{"compound": "ZnCdGeSe4", "space_group": "I-4, No. 82", "system": "uniaxial strain ∥ [100]: +2.4%", "method": "hybrid DFT (HSE06)", "calculated bandgap [eV]": 1.80}